First-principles data

Compound & Space group & System & Method & Remark & Result \\
\hline
BaTiO$_{3}$ crystallized in a perovskite lattice & - & (001) thin film with in-plane lattice fixed to that of SrRuO$_{3}$, P4mm structure, pseudocubic frame with a ≤ b & DFT (LDA) & not checked against measurements & mean polar displacement of Ti along a 0.000 Å; mean polar displacement of Ti along b 0.000 Å; mean polar displacement of Ti along c 0.170 Å \\
Co native oxide surface model: wurtzite CoO(0001), 5.7 OH/nm², all bridging & - & MoOF4 adsorbed, simulation cell cross-section 1.40 nm² & r²SCAN+rVV10 & includes a rearrangement of the surface & change in the cell's dipole moment on adsorption (positive if its positive end points outward) -1.02 e Å; zero-point correction to the adsorption energy 0.04 eV; harmonic entropy of adsorption (250 °C, 1 bar) -183 J/(mol K) \\
*CHCHCHCHCH → *CHCHCHCCH + *H on the Co/Si-terminated CoSi(100) facet & - & - & r²SCAN+rVV10//rev-vdW-DF2 & not checked against measurements; the slab's lower magnetic state isn't used & reaction energy (each species adsorbed separately) 0.44 eV \\
ZB Al$_{0.67}$Sc$_{0.33}$N containing hafnium dopants on 18.8% of cation sites and compensating cation vacancies at a site fraction of 6.25% & - & fully relaxed Al$_{20}$Sc$_{16}$Hf$_{9}$N$_{48}$ supercell, one special quasi-random structure & DFT-r2SCAN & not checked against measurements & lattice constant a 4.670 Å \\
pyrrole adsorbed on Si(100)-(2×1), with one Cl on each dimer atom & - & molecular adsorbate, areal density 0.85 nm⁻² & r²SCAN+rVV10 & not checked against measurements & adsorption energy (negative if bound) -0.30 eV \\
antiperovskite La$_{3}$AlN & - & cell and coordinates from the r²SCAN meta-GGA & PBEsol + Boltzmann transport with a constant relaxation time & the same calculation in r2SCAN missed its lab check on Hall coefficients for a constant mean free path; without dispersion, so weakly bound layers or chains may lie too far apart & ordinary weak-field Hall coefficient at 295 K (negative if electron-like) -0.003 ×10⁻¹⁰ m³/C \\
amorphous In-Ga-Zn-O (In:Ga:Zn = 1:2:1) & - & Ga atom (bonded to 5 O at 1.85 to 2.10 Å), melt-quench model no. 2, without defects & HSE06 on r²SCAN geometries & such values missed their lab check; a learned potential made the glass & quadrupole coupling C_Q of ⁷¹Ga -22.3 MHz \\
SiMe4 adsorbed on β-Si3N4(0001) with 6.0 NH2 and 6.0 NH per nm² & - & coverage 0.67 per nm², intact & r²SCAN+rVV10 & - & shortest nonbonded distance from adsorbate H to surface H 2.33 Å \\
Sb substituting for Si at the Σ11 (113)[1-10] symmetric tilt grain boundary in fluorite CoSi2 & - & one solute atom per 0.94 nm² & RPBE & not checked against measurements & segregation energy from a substitutional site in bulk CoSi2 (negative if bound) (most stable site) -0.64 eV \\
loss of one H atom from adsorbed CHNH to the surface, forming HCN* and H*, on Si-terminated MoSi$_{2}$(112) in the tetragonal phase & - & - & rev-vdW-DF2 & this method missed its lab check & activation barrier from the adsorbed reactant 1.03 eV \\
Zr$_{4}$Al$_{3}$ & P6/mmm, no. 191 & V_Zr-V_Al divacancy & RPBE + transition-state theory with r²SCAN vibrations & the same calculation in r2SCAN missed its lab check on diffusion in compounds & log10 of the defect's own diffusion coefficient in cm²/s at 300 °C (in the basal plane) -14.7 \\
a parallel bilayer of InSe midway between AbbA BccB and AbbA CaaC stacking & - & sites lettered from the bottom, anions in capitals, in an applied vertical field D/ε0, positive upward, atoms held fixed & r²SCAN+rVV10 & not checked against measurements & energy relative to AbbA BccB stacking at 2 V/nm 18.75 meV per unit cell \\
PF$_{3}$* → PF$_{2}$* + F* on Mo(110) & - & - & optB88-vdW//rev-vdW-DF2 & the same calculation in rev-vdW-DF2 missed its lab check & activation barrier from the adsorbed reactant 0.27 eV; energy of the transition state relative to the gas-phase reactant -1.26 eV \\
YAu & Cmcm & r2SCAN structure, axes a < c < b & LAK + Boltzmann transport with a constant mean free path & not checked against measurements & transverse orbital magnetoresistance Δρ/ρ (averaged over three axes, with field times mean free path at 100 T nm) 1.6 %; transverse orbital magnetoresistance Δρ/ρ (averaged over three axes, with field times mean free path at 1000 T nm) 44 %; longitudinal orbital magnetoresistance Δρ/ρ (averaged over three axes, with field times mean free path at 100 T nm) 0.83 %; longitudinal orbital magnetoresistance Δρ/ρ (averaged over three axes, with field times mean free path at 1000 T nm) 18 % \\
1L H-WSTe (Te-W-S, Te side down) on 1L WSe$_{2}$ in the AbA BaB configuration & - & registry given bottom first, anions in caps, strained to a shared lattice constant a & HSE06-D3(BJ) on r²SCAN+rVV10 geometries & not checked against measurements & electrostatic potential step (vacuum above minus below) -1447.0 mV \\
amorphous HfO$_{2}$ film surface with an areal OH density of 6.7/nm² & - & reaction [C2H3O2]* + Hf(MeCp)2Me(OMe) → Me* + [C2H3O2]Hf(MeCp)2(OMe)* (Hf(MeCp)2Me(OMe) = methoxo(methyl)bis(methylcyclopentadienyl)hafnium) at a full inhibitor layer of acetic acid (bound by AcOH + OH* → C2H3O2* + H2O; 6.7 per nm²), less one molecule per cell,, cell footprint 1.19 nm², gas pressure set to 10 Pa & transition-state theory on ωB97M-V//r²SCAN+rVV10 & not checked against measurements; one patch of a glass that a learned potential made; with estimated vibrations & log10 of the rate constant of the reaction from the adsorbed state in s⁻¹ (250 °C) -5.4 \\
P at the coincidence interface of Rh(111) with Si-terminated 3C-SiC(111) & - & substituting for Rh 2.7 Å from the interface plane, one solute atom per 0.75 nm², matched at 4:3 surface cells, rotated by 30°, SiC strained by 0.7% and 0.7% & DFT-r2SCAN & not checked against measurements; an idealized interface, with no sites tried inside the SiC & segregation energy from a substitutional site in bulk Rh (negative if bound) -0.36 eV \\
Y-doped monoclinic Hf$_{0.25}$Zr$_{0.75}$O$_{2}$ (P21/c) with Y on 12.5% of cation sites and charge-compensating vacancies on 3.12% of O sites & - & fully relaxed Zr$_{21}$Hf$_{7}$Y$_{4}$O$_{62}$ supercell, one special quasi-random structure & DFT-r2SCAN & not checked against measurements & shortest edge of the pseudocubic cell 5.189 Å; middle edge of the pseudocubic cell 5.230 Å; longest edge of the pseudocubic cell 5.345 Å \\
aqueous conversion of [Sn(C6H4O2)(OH)2(H2O)2] (octahedral, singlet, ligand bound by 2 phenolic O) to [Sn(C6H4O2)(OH)2(H2O)] (trigonal bipyramidal, singlet, ligand bound by 2 phenolic O) & - & balanced by liquid water; ligand, in any protonation state: catecholate & r²SCAN-D4/SMD//B3LYP-D4 with no outer waters & not checked against measurements & standard Gibbs energy change at 25 °C 22.3 kJ/mol \\
SrPtIn$_{2}$ & Cmcm, no. 63 & r²SCAN geometry, a < c < b setting & r²SCAN + Boltzmann transport with a constant relaxation time & this method missed its lab check on Hall coefficients for a constant mean free path & ordinary weak-field Hall coefficient at 295 K (negative if electron-like) (field along a) -4.68 ×10⁻¹⁰ m³/C; ordinary weak-field Hall coefficient at 295 K (negative if electron-like) (field along b) 2.68 ×10⁻¹⁰ m³/C; ordinary weak-field Hall coefficient at 295 K (negative if electron-like) (field along c) -0.127 ×10⁻¹⁰ m³/C; ordinary weak-field Hall coefficient at 295 K (negative if electron-like) (averaged over directions) -0.711 ×10⁻¹⁰ m³/C \\
AuAl2 & Fm-3m & Al vacancy & DFT-r2SCAN & this method missed its lab check on diffusion in compounds & migration barrier 1.10 eV; activation energy of diffusion, formation plus migration (stoichiometric crystal at 300 °C) 2.66 eV \\
F/Ir(111) with 7.9 F atoms nm⁻² adsorbed on the originally clean surface & - & 0.76 nm^2 surface supercell & r²SCAN+rVV10 & from a provisional projection & mean F-Ir ICOHP (added F bonded to 1 Ir) -4.21 eV; mean F-Ir bond order ICOBI (added F bonded to 1 Ir) 0.48 \\
clean (100) surface of Si$_{0.5}$Ge$_{0.5}$ with a p(2×2) arrangement of buckled dimers & - & recoil ejection of Ge from the surface, kick along the outward normal to the Ge atom, which has 2 Ge-Ge and 1 Ge-Si bonds to the surface and is outermost, 1.22 nm² cell at 0 K, one trajectory after a recoil of 7.518 eV & r²SCAN molecular dynamics & - & gain in potential energy (at 13.26 fs) 0.82 eV; gain in potential energy (at 24.39 fs) 2.04 eV; gain in potential energy (at 39.78 fs) 3.39 eV; gain in potential energy (at 58.18 fs) 4.27 eV; gain in potential energy (at 75.94 fs) 4.78 eV; gain in potential energy (at 99.55 fs) 5.35 eV \\
cleavage of free WCl$_{3}$(OH)⁺ into WCl$_{2}$(OH) and Cl with the charge retained on the Cl fragment & - & - & ωB97M-V//ωB97X-D3(BJ) & not checked against measurements & dissociation energy at 0 K 8.98 eV \\
gas-phase reaction Ca(EtCp)2 → Ca(EtCp) + EtCp & - & - & CCSD(T)//PBE0-D3(BJ) & not checked against measurements & bond dissociation enthalpy at 298 K 390.4 kJ/mol \\
hexagonal close-packed titanium & - & migration of the W$_{Ti}$–Vac$_{Ti}$ pair, path: the lowest for long-range travel within one plane & DFT-PBEsol & a rival form or path lies close; this method missed its lab check & migration volume (positive if pressure raises the barrier) -1.9 Å³; slope of the migration barrier with tensile biaxial strain in the (001) plane -15 meV/%; slope of the migration barrier with tensile strain under uniaxial stress along [100] (minimum over orientations) -64 meV/%; slope of the migration barrier with tensile strain under uniaxial stress along [100] (maximum over orientations) 67 meV/% \\
solid In2(dmap)2(Me)4 & - & molecular crystal, P21/c, Z = 4 (primitive cell), ordered model of the disordered structure & rev-vdW-DF2 & - & mean In-O bond length 2.234 Å; mean In-C bond length 2.180 Å; mean In-N bond length 2.593 Å; shortest intermolecular C-H contact 2.66 Å; shortest intermolecular H-H contact 2.13 Å; shortest intermolecular C-C contact 3.69 Å \\
(Y, Nb):ZrO$_{2}$, antipolar orthorhombic Pbca, Y/(all cations) = 6.25%, Nb/(all cations) = 6.25% & - & fully relaxed Zr$_{28}$Y$_{2}$Nb$_{2}$O$_{64}$ supercell, one special quasi-random structure & r²SCAN+rVV10 & - & mean Bader charge of Y 2.25 e; mean Bader charge of Zr 2.69 e; mean Bader charge of Nb 2.88 e; mean Bader charge of O -1.34 e \\
gas-phase dissociative electron attachment e⁻ + InMe2Et → InMeEt + CH3⁻ & - & - & CCSD(T)//ωB97X-D3(BJ) & not checked against measurements & thermochemical threshold energy at 0 K 2.64 eV \\
trinickel silicide & Pm$\bar{3}$m, no. 221 & (111) antiphase boundary, 1/2[1$\bar{1}$0] translation across the fault plane & PBEsol on r²SCAN geometries & the same calculation in r2SCAN missed its lab check & fault energy 552 mJ/m² \\
anatase TiO$_{2}$ with 1 Ti replaced by Be plus 1 Be interstitial per 16 f.u. & - & most stable of the configurations tested, unstressed, P1 space group & r²SCAN+rVV10 & not checked against measurements & shortest lattice constant 3.772 Å; middle lattice constant 3.779 Å; longest lattice constant 9.526 Å; volume per formula unit 33.94 Å³; largest displacement from an ideal site 0.81 Å \\
the aqueous conversion of [MoO2(C2O4)2]²⁻ (distorted octahedral, singlet, ligand bound by 4 carboxyl O) to [MoO2(C2HO4)(C2O4)(OH)]²⁻ (octahedral, singlet, ligand bound by 3 carboxyl O, protonated at carboxyl O) & - & balanced by liquid water; ligand, in any protonation state: oxalate & PBE0-D3(BJ)/SMD//B3LYP-D4 with no outer waters & not checked against measurements & standard Gibbs energy change at 25 °C 23.7 kJ/mol \\